DFT results

At the PBEsol level, Mg2Zn2CdSe4Te (space group Cm) (ordered R3m structure with 20% unlike-atom pairs) shows an E − E(Cm order, 47% unlike pairs) of 4.056 meV atom⁻¹.